DFT results

Calculations on CdHg2Se2Te (Cmc21) with GGA-PBEsol yield a shear modulus (Hill average) of 13.61 GPa, a Young's modulus (Hill average) of 37.26 GPa, a Poisson's ratio (Hill average) of 0.369, a longitudinal speed of sound in a polycrystal of 3.004 km/s, a transverse speed of sound in a polycrystal of 1.369 km/s and an elastic Debye temperature of 147.1 K.
Calculations on MgAgInTe3 (Cm) with optPBE-vdW yield a shear modulus (Hill average) of 11.56 GPa, a Young's modulus (Hill average) of 31.21 GPa, a Poisson's ratio (Hill average) of 0.350, a longitudinal speed of sound in a polycrystal of 3.183 km/s and a transverse speed of sound in a polycrystal of 1.528 km/s.
With MACE-MPA-0 (machine-learned potential), we obtain for Cs2Pb2O3 (R-3m) a shear modulus (Hill average) of 12.83 GPa, a Young's modulus (Hill average) of 32.41 GPa, an elastic constant C11 of 58.51 GPa, an elastic constant C12 of 18.68 GPa, an elastic constant C13 of 5.77 GPa and an elastic constant C33 of 36.85 GPa.
Calculations on GaCuSe2 (P-4m2) with GGA-PBEsol yield a shear modulus (Hill average) of 29.38 GPa, a Young's modulus (Hill average) of 77.36 GPa, an elastic constant C11 of 114.8 GPa, an elastic constant C12 of 37.30 GPa, an elastic constant C13 of 58.34 GPa and an elastic constant C33 of 94.31 GPa.